| compound | space group | system | method | bond distance r_Cr–Si (bond with the largest elongation, shear strain 17.5%) [Å] | bond distance r_Cr–Si (bond with the largest elongation, shear strain 21%) [Å] | bond distance r_Cr–Si (bond with the largest elongation, shear strain 24.5%) [Å] | bond distance r_Cr–Si (bond with the largest elongation, shear strain 28%) [Å] |
|---|---|---|---|---|---|---|---|
| CrSi2 | P6222 | C40 structure, in shear on (11-21) along [1-100], other stresses relaxed | DFT (r2SCAN) | 2.883 | 2.992 | 3.119 | 3.285 |